Calculated properties

## AlZnAu₂La, (100) slab, about 8 Å thick, with Ge for the outermost Al
GGA-PBEsol results
density of states within about 0.2 eV of the Fermi level: 0.585 states/eV per atom

## Cs2NH5 (space group Cm), (010) surface, 6.6 Å film
GGA-PBEsol results
calculated band gap: 2.55 eV

## cubic MnW₂Ti (space group #216), Fe_Mn, 1 in 8
optB88-vdW results
density of states within about 0.4 eV of the Fermi level: 0.665 states/eV per atom

## tetragonal Mn₂CaBaO₅ (space group #123), neutral Va_Mn, 36-atom cell
PBEsol+DMFT results
remark: not the ground state
largest lasting moment of a d shell in the paramagnet: 3.786 μB
largest instantaneous moment of a d shell: 3.893 μB

## rhombohedral Ni₃PtGeSi₃ (space group #146)
AM05 results
density of states within about 0.4 eV of the Fermi level: 0.402 states/eV per atom

## TaPd2 (space group Immm)
v2-sregTM results
density of states within about 0.4 eV of the Fermi level: 0.589 states/eV per atom

## CrAuSe4 (space group P2/m), Mo substituting for Cr, 1 in 4
r²SCAN results
lattice constant a: 5.118 Å
lattice constant b: 3.730 Å
lattice constant c: 7.221 Å
mean distance from the doped site to its 6 nearest neighbours: 2.610 Å
change in volume per atom: 1.284 %

## rhombohedral BaSb₂B₂O₇ (space group #155)
HSE results
calculated band gap: 3.54 eV

## (001)-oriented tetragonal La₂Mg₂Sb₂N surface (space group #139), 8.0 Å film
vdW-DF3-opt2 results
work function: 2.28 eV

## tetragonal RuTa₅ (space group #123)
r²SCAN results
density of states within about 0.4 eV of the Fermi level: 0.724 states/eV per atom

## La2RuNi3Si4 (space group P-4m2)
HSE results
density of states within about 0.4 eV of the Fermi level: 0.330 states/eV per atom
shear modulus (Hill average): 83.84 GPa
Young's modulus (Hill average): 208.1 GPa
elastic constant C11: 262.2 GPa
elastic constant C12: 71.22 GPa
elastic constant C13: 92.26 GPa

## zircon-type yttrium vanadate
HSE results
calculated band gap: 4.56 eV
expt.: optical gap = 4.0 eV (approximate absorption edge)

## A15 RhCr₃, Sc_Cr, 1 in 24
GGA-PBEsol results
remark: doubtful
lattice constant a: 4.604 Å
mean distance from the doped site to its 14 nearest neighbours: 2.733 Å
change in volume per atom: 2.038 %

## (100)-oriented tetragonal TlNa₂PS₄ surface (space group #121), 7.0 Å film
r²SCAN results
surface energy: 0.29 J/m2

## ZnPbSeTe, two-dimensional structure
HISS results
remark: doubtful
electron affinity: 4.18 eV

## monoclinic AlSbO₄ (aluminium antimonate) (space group #12)
GGA-PBEsol results
calculated band gap: 2.13 eV